PET-OMat-S+D3(BJ) (machine-learned potential) run on tetragonal MgKP (space group P4/nmm), (110) biaxial strain, ε = -1.5% finished: average volume per atom = 23.4 Å³ per atom